{"formula": "non-crystalline In–Ga–Zn oxide with [In]:[Ga]:[Zn] = 5:1:3", "case": "In atom (bonded to 4 O; to 5 O without the defect; 2.88 Å from the defect) at interstitial H (charge -1; as a hydroxyl; nearest metals Zn at 2.4 Å, Zn at 2.5 Å, In at 2.5 Å, In at 2.9 Å and In at 3.3 Å)", "xc": "LAK on r²SCAN geometries", "remark": "such values missed their lab check, which had only other elements; a learned potential made the glass; it may ionize in a larger cell; metals trap two of the electrons, and in HSE06 such forms are almost never as stable as charge +1; includes a lasting rearrangement of the glass", "quadrupole coupling C_Q of ¹¹⁵In [MHz]": -151}
{"formula": "Cl on O's site in amorphous In-Ga oxide (In:Ga = 1:1)", "case": "mean over sites", "xc": "HSE", "remark": "a learned potential made the glass; not checked against measurements; the sites that gave a value needn't be typical", "reaction energy of filling the O vacancy (negative if favourable) (from ½Cl2, charge 0 when empty and +1 when filled, Fermi level at the conduction band minimum) [eV]": -1.72}
{"formula": "aluminium arsenide", "case": "nearest-neighbor V(Al)–V(As) pair, charge -2, atom: Al with 4 As at 2.40 to 2.50 Å, 3.9 Å from the defect", "xc": "PBEsol ΔSCF on r²SCAN geometries", "remark": "such values missed their lab check, which had only other elements", "core-level Al 2p binding-energy shift (relative to the perfect crystal) [eV]": -0.78}
{"formula": "polar orthorhombic (Pca21) ZrO2 with Al on 6.25% of the cation sites and compensating vacancies on 1.56% of the O sites", "case": "(001) film at -3% biaxial strain, one quasi-random Zr30Al2O63 cell, single domain, axis 1 the long one and 3 along the polarization as counted from fluorite", "xc": "r²SCAN+rVV10", "remark": "not checked against measurements", "piezoelectric constant e31 [C/m²]": -0.16, "piezoelectric constant e32 [C/m²]": -1.88, "piezoelectric constant e15 [C/m²]": 0.07, "piezoelectric constant e24 [C/m²]": 1.07}
{"formula": "gas-phase dissociation BH(OiPr) → BH + OiPr", "xc": "r²SCAN-D4//ωB97X-D3(BJ)", "remark": "not checked against measurements", "bond dissociation energy at 0 K [eV]": 5.48}
{"formula": "α-quartz SiO2", "sg": "P3221", "case": "interstitial K, net spin 0 μB at charge +1 and 1 μB at charge 0", "xc": "HISS", "remark": "one charge is never the lowest (negative U); one vibration describes it poorly; from an extrapolated curve; such values missed their lab check", "Huang Rhys factor (charge 0, from the geometry of charge +1)": 150}
{"formula": "clean Ru(0001)", "case": "tetrakis(dimethylamido)hafnium adsorbed on a full inhibitor layer of benzotriazole (bound by benzotriazole → C6H5N3*; 1.9 per nm²), 1.57 nm² surface unit cell", "xc": "transition-state theory on optB88-vdW//r²SCAN+rVV10", "remark": "not checked against measurements; with estimated vibrations", "Arrhenius activation energy of molecular desorption (250 °C) [eV]": 1.38, "log10 of the rate constant of molecular desorption in s⁻¹ (150 °C)": 7.1, "log10 of the rate constant of molecular desorption in s⁻¹ (250 °C)": 10.3, "log10 of the rate constant of molecular desorption in s⁻¹ (350 °C)": 12.4}
{"formula": "a Si dangling bond (backed by two O and one Ge) near the interface of SiO2 on Ge(001)", "case": "1.1 Å into the amorphous SiO2 from interface 2, total charge +1, reaction: Si-H + H in a bond of the channel → bare Si + H2", "xc": "HSE", "remark": "one path at one site in one model; the bonds that change differ from those named; more than one step, with one saddle converged; this method missed its lab check", "energy of the transition state relative to the neutral dangling bond alone, H2 in the gas and a hole at the valence edge of Ge [eV]": 1.14}
{"formula": "5-coordinate surface site on α-AlF3(01-12)", "case": "ligand transfer F* + SiCl2(CH3)2 → Cl* + SiFCl(CH3)2, which hands Cl to a top Al atom (originally bonded to 5 F), surface unit cell of 1.92 nm²", "xc": "r²SCAN+rVV10", "Cl-Al distance at the transition state (a bond that the reaction forms) [Å]": 2.84, "Si-F distance at the transition state (a bond that the reaction forms) [Å]": 2.41, "Si-Cl distance at the transition state (a bond that the reaction breaks) [Å]": 2.14, "lower bound on the transition state's imaginary frequency [cm-1]": 56}
{"formula": "amorphous In-Ga-Zn oxide (In:Ga:Zn = 5:1:6)", "case": "O atom (of those within 4 Å) whose 1s level changes most at an O vacancy holding two H (charge 0)", "xc": "HSE06 ΔSCF on r²SCAN geometries", "remark": "not checked against measurements; a learned potential made the glass; some sites include a lasting rearrangement of the glass", "core-level O 1s binding-energy shift (relative to its element's mean in the defect-free film, mean over 4 sites) [eV]": -0.21, "core-level O 1s binding-energy shift (relative to its element's mean in the defect-free film, lowest of 4 sites) [eV]": -0.48, "core-level O 1s binding-energy shift (relative to its element's mean in the defect-free film, highest of 4 sites) [eV]": 0.07, "scatter (1σ) of the core-level O 1s binding-energy shift (over 4 sites) [eV]": 0.25}
{"formula": "pristine TiN(100)", "case": "F atom (in C4F6; bonded to C, and to Ti of the surface; one of 2 alike) of reacted octafluorocyclobutane (split into C4F6 (on Ti) and 2 × F (on Ti)), adsorbed at a surface density of 0.86 × 10¹⁴ per cm²", "xc": "PBEsol ΔSCF on r²SCAN+rVV10 geometries", "remark": "its lab check passed, but had no case like this; other products may be lower", "core-level F 1s binding energy (from the Fermi level, calibrated to one measured line) [eV]": 688.35}
{"formula": "gas-phase dissociative electron attachment e⁻ + AlH(nPr) → Al(nPr) + H⁻", "xc": "ωB97M-V//ωB97X-D3(BJ)", "remark": "not checked against measurements", "thermochemical threshold energy at 0 K [eV]": 1.14}
{"formula": "vapor-phase ligand metathesis of InF3 with AlCl3 giving InClF2 and AlCl2F", "xc": "ωB97X-D3(BJ)", "In-Cl distance (new bond in the first product) [Å]": 2.27, "In-Cl Mayer bond order (new bond in the first product)": 1.09, "Hirshfeld charge on the In in the first product [e]": 0.87, "Al-F distance (new bond in the second product) [Å]": 1.64, "Al-F Mayer bond order (new bond in the second product)": 1.15, "Hirshfeld charge on the Al in the second product [e]": 0.64}
{"formula": "cubic elemental rhodium", "sg": "#225", "case": "silicon replacing rhodium at the intrinsic stacking fault on the (111) plane", "xc": "r²SCAN", "Bader charge of Si (on the site nearest the fault plane) [e]": 0.66, "distance from Si to its nearest atom (on the site nearest the fault plane) [Å]": 2.644, "Bader charge of Si (far from the fault) [e]": 0.66, "distance from Si to its nearest atom (far from the fault) [Å]": 2.657, "relaxation volume (far from the fault) [Å³]": -1.7}
{"formula": "zircon-type ZrSiO4", "case": "P(Si) defect, net charge +1 e", "xc": "r²SCAN", "Bader charge of O (mean over 4 atoms 1.5 Å from the defect's centre) [e]": -1.49, "Bader charge of Zr (mean over 2 atoms 3.0 Å from the defect's centre) [e]": 2.75, "Bader charge of O (mean over 4 atoms 3.3 Å from the defect's centre) [e]": -1.48, "Bader charge of O (mean over 5 atoms 3.6 Å from the defect's centre) [e]": -1.48, "Bader charge of Si (one atom 3.6 Å from the defect's centre) [e]": 3.19, "Bader charge of Zr (mean over 2 atoms 3.7 Å from the defect's centre) [e]": 2.75}
{"formula": "oxygen vacancy occupied by two hydrogen atoms in low-density amorphous InGaZnO4 (4.75 g/cm³)", "xc": "r²SCAN", "remark": "a learned potential made the glass; not checked against measurements", "standard deviation over sites of the lowest single-hop barrier (charge 0, H moves among the metals) [eV]": 0.33}
{"formula": "a-HfO2 (6.7 OH/nm²) with 3.3 HF/nm² adsorbed", "case": "surface unit cell of 1.20 nm²", "xc": "r²SCAN+rVV10", "remark": "a rebuilt layer, which a real surface needn't reach; one patch of a glass that a learned potential made", "mean Bader charge before the modification (surface Hf bonded to 1 F of the added atoms) [e]": 2.71, "mean Bader charge after the modification (surface Hf bonded to 1 F of the added atoms) [e]": 2.73, "mean length of the intact back bonds to O before the modification (surface Hf bonded to 1 F of the added atoms) [Å]": 2.116, "mean length of the intact back bonds to O after the modification (surface Hf bonded to 1 F of the added atoms) [Å]": 2.100}
{"formula": "capacitor stack at 0 V (film: wurtzite Al0.67Sc0.33N (0001), both electrodes: Zr-terminated ZrB2 (0001))", "case": "film thickness: 8 cation planes, alloy order: zigzag minority-cation chains, electrodes: AlB2-type ZrB2 strained to the film, interfaces: abrupt, single domain", "xc": "r²SCAN+rVV10", "remark": "not checked against measurements", "lower principal strain of the electrode to fit the film (positive if tensile) [%]": 2.8, "higher principal strain of the electrode to fit the film (positive if tensile) [%]": 3.3}
{"formula": "orthorhombic BaIn", "sg": "#63", "case": "structure optimized with r2SCAN, axes chosen so that b > a > c", "xc": "LAK + Boltzmann transport with a constant relaxation time", "remark": "the same calculation in r2SCAN missed its lab check on Hall coefficients for a constant mean free path; the mean Hall coefficient's sign depends on the scattering that is assumed", "ordinary weak-field Hall coefficient at 295 K (negative if electron-like) (field along a) [×10⁻¹⁰ m³/C]": -7.25, "ordinary weak-field Hall coefficient at 295 K (negative if electron-like) (field along b) [×10⁻¹⁰ m³/C]": 0.446, "ordinary weak-field Hall coefficient at 295 K (negative if electron-like) (field along c) [×10⁻¹⁰ m³/C]": -19.9, "ordinary weak-field Hall coefficient at 295 K (negative if electron-like) (averaged over directions) [×10⁻¹⁰ m³/C]": -8.89}
{"formula": "the second transition state in the aqueous cleavage of the Ge-O bond of Ge(OH)2F-OGe(OH)3 (a cluster model of GeO2) by HCl", "case": "3 further explicit waters, etchant at 1 mol/L, its parts already together, associative path; at this point: H transfer", "xc": "ωB97M-V/SMD//B3LYP-D4", "Ge-O Wiberg bond order (bond to the leaving group)": 0.48, "intrinsic atomic orbital charge on the central Ge [e]": 1.62, "intrinsic atomic orbital charge on the leaving O [e]": -0.86}
{"formula": "gas-phase dissociation Rh(NMe2)⁻ → Rh⁻ + NMe2", "xc": "ωB97M-V//ωB97X-D3(BJ)", "remark": "not checked against measurements; spin-contaminated; an atom's spin-orbit lowering may be too small", "dissociation energy at 0 K [eV]": 1.91}
{"formula": "gas-phase silylation Cu(acac)2 + SiH4 → Cu(SiH3)(acac) + Hacac", "case": "Hacac: acetylacetone (enol), acac: acetylacetonate", "xc": "ωB97X-D3(BJ)", "Cu-O distance (reacting bond in the first reactant) [Å]": 1.92, "Cu-O Mayer bond order (reacting bond in the first reactant)": 1.16, "Hirshfeld charge on the Cu in the first reactant [e]": 0.65, "H-Si distance (reacting bond in the second reactant) [Å]": 1.48, "H-Si Mayer bond order (reacting bond in the second reactant)": 0.96}
{"formula": "polar Pca2₁ phase of ZrO2 with 12.5 cat.% Te", "case": "zero external stress, single Zr28Te4O64 SQS cell, concerted ferroelectric switching via tetragonal geometry", "xc": "LDA", "remark": "not checked against measurements; the tetragonal structure is distorted", "switching barrier [meV per formula unit]": 68.2, "energy of the reversed state relative to the start, with the dopants left in place [meV per formula unit]": 1.4, "spontaneous polarization (half the charge switched along c) [μC/cm²]": 47.1}
{"formula": "cubic platinum", "sg": "#225", "case": "adsorbed H* on the (111) facet, fcc-site H* at the step with bonds to 2 Pt(edge) and 1 Pt(terrace), 1 H* per 8.3 Å of close-packed B step (triangular microfacet), unreconstructed vicinal (332), 12.8 Å terraces", "xc": "GGA-PBEsol", "remark": "converged only to about 0.04 eV", "change in the work function from the clean surface's [eV]": -0.01}
{"formula": "substrate-free ZrO2 film 5 cation layers thick, cut parallel to the (-111) plane of the monoclinic P21/c crystal", "case": "1×2 surface cell, no adsorbates", "xc": "r²SCAN+rVV10", "remark": "not checked against measurements", "mean bond length of O bound to 2 cations (at the surface) [Å]": 1.98, "mean Bader charge of O bound to 2 cations (at the surface) [e]": -1.21, "mean bond length of O bound to 3 cations (at the surface) [Å]": 2.15, "mean Bader charge of O bound to 3 cations (at the surface) [e]": -1.34, "mean bond length of O bound to 4 cations (at the surface) [Å]": 2.20, "mean Bader charge of O bound to 4 cations (at the surface) [e]": -1.37}
{"formula": "OH adsorbed on fluorinated anatase TiO2(101), with 5.2 terminal F and 5.2 bridging F per nm²", "case": "adsorbed as the whole molecule, 0.86 per square nanometre", "xc": "HSE06-D3//r²SCAN+rVV10", "remark": "not checked against measurements", "adsorption energy (negative if bound) [eV]": -0.01}
{"formula": "gaseous Fe(C6H6)(dmbd)", "case": "dmbd: 2,3-dimethylbutadiene", "xc": "PBE0-D3(BJ)", "dipole moment [D]": 1.67, "HOMO energy [eV]": -5.27, "calculated HOMO-LUMO gap [eV]": 5.00, "zero-point energy [kJ/mol]": 649.5, "standard entropy at 298 K [J/(mol K)]": 446, "harmonic wavenumber of the strongest infrared band [cm-1]": 3039}
{"formula": "dissociative ionization of gas-phase POF3 by electron impact to give PF3⁺ + O + 2e⁻", "xc": "ωB97M-V//ωB97X-D3(BJ)", "remark": "not checked against measurements", "thermochemical threshold energy at 0 K [eV]": 16.83}
{"formula": "Ti substituting for Ru at the Σ3 (111)[1-10] symmetric tilt grain boundary in CsCl-type RuAl", "case": "1.62 solute atoms per nm²", "xc": "GGA-PBEsol", "remark": "not checked against measurements", "segregation energy from the same sort of site in bulk RuAl (negative if bound) (most stable site) [eV]": -0.74}
{"formula": "reaction cyclo[C(CCH3)CHCHCHCH]* → cyclo[C(CCH3)CCHCHCH]* + H* on Si-terminated CoSi2(111)", "xc": "optB88-vdW//rev-vdW-DF2", "remark": "not checked against measurements", "reaction energy (each species adsorbed separately) [eV]": -0.07}
{"formula": "α-trisilicon tetranitride", "case": "Ti(i) defect", "xc": "r²SCAN with HSE06 band edges", "remark": "a lower state may be missing; less sure for a partly filled d or f shell; an unsure finite-size correction; the host's gap may be too narrow", "transition level above valence band (+3/+2) [eV]": 0.64, "transition level below conduction band (+3/+2) [eV]": 5.49}
{"formula": "an N dangling bond (backed by two Si) with added H near the interface of Si3N4 on Si(001)", "case": "0.6 Å into the amorphous Si3N4 from interface 2", "xc": "r²SCAN", "remark": "one site in one model; a lower structure may be missing; not checked against measurements", "passivation reaction energy (negative if exothermic) exchanging atoms with H2 molecules (Fermi level at mid-gap of Si) [eV]": -0.89}